Computed values

r2SCAN+rVV10 run on PbSn3S4 (space group Pm, monoclinic) finished: electron effective mass = 0.22 m₀
DFT (r2SCAN) run on Zr4GaC2S (space group P-6m2) finished: unscreened Drude plasma frequency ħω_p = 3.22 eV, unscreened plasma energy (minimum over polarisation directions) = 2.08 eV, lowest-energy plasmon = 19.04 eV, solar absorptance of an opaque sample = 49 %, visible light transmittance of a 10 nm film = 32 %, hyperbolic bandwidth = 0.00 eV
DFT (r2SCAN) run on ordered Hf0.5Ti0.5VGe (space group I4mm, tetragonal) finished: ρλ product along the least favorable axis = 40.9 ×10⁻¹⁶ Ω m²
r2SCAN+U run on YBi2NiO6 (space group R3, rhombohedral) finished: modulus of rigidity = 40.2 GPa, Young's modulus of elasticity = 109 GPa, Poisson ratio = 0.35, ρ = 7.87 g cm⁻³, bulk modulus = 118 GPa, universal elastic anisotropy index = 0.37
r2SCAN+U run on BaNiCo2F8 (space group P-1, triclinic) finished: magnetic moment per atom = 0.00 μB/atom
r2SCAN+U shifted to the HSE06 gap run on V2O3F3 (space group P1, triclinic) finished: refractive index in the long-wavelength limit = 1.98, ε_∞ = 3.91, real refractive index (589 nm) = 2.06, birefringence Δn at long wavelengths = 0.171, optical birefringence at 589 nm = 0.210, Abbe number (ν_d) = 12
r2SCAN+rVV10 run on ZnCl2·3H2O (space group P-1, triclinic) finished: 3d orbital population per Zn atom (occupied states) = 10, normalized first moment of the occupied Zn 3d projected density of states about the VBM = -4.09 eV, 2p orbital population per O atom (occupied states) = 5.1, normalized first moment of the occupied O 2p projected density of states about the VBM = -4.04 eV, 1s orbital population per H atom (occupied states) = 0.4, normalized first moment of the occupied H 1s projected density of states about the VBM = -6.88 eV
r2SCAN+rVV10 run on La2GaTe (space group P4/mmm) finished: 450 nm reflectance = 29 %, 550 nm reflectance = 42 %, 633 nm reflectance = 40 %, 650 nm reflectance = 41 %
r2SCAN+rVV10 run on Y5PdTe4 (space group I4/m, tetragonal) finished: magnetic moment per atom = 0.06 μB/atom
DFT (r2SCAN) run on Hf2Ag3Au (space group P4mm, tetragonal) finished: hafnium 5d density of states at the Fermi energy per eV per hafnium atom = 0.67, silver 4d density of states at the Fermi energy per eV per silver atom = 0.041, gold 5d density of states at the Fermi energy per eV per gold atom = 0.061
DFT (r2SCAN) run on Zr4BiSbP2 (space group P-6m2) finished: λ at the reflectance dip = 470 nm, R_min at the reflectivity dip = 44 %
DFT (r2SCAN) run on Rb4CaNp3O12 (space group Im-3m, cubic) finished: computed energy gap including spin-orbit interaction = 1.19 eV